r2SCAN+rVV10 run on Ge(100)-(2×1):Cl with one Cl on each dimer atom, etch step (*Ge)GeCl3 + H(g) → *Ge• + GeHCl3(g) (H• breaking the last Ge-Ge back bond; once the site has reacted with 2 Cl2), 1.28 nm² cell (remark: includes the strain of a crowded layer) finished: Ge-H distance at the transition state (a bond that the reaction forms) = 2.03 Å, Ge-Ge distance at the transition state (a bond that the reaction breaks) = 2.59 Å, lower bound on the transition state's imaginary frequency = 253 cm-1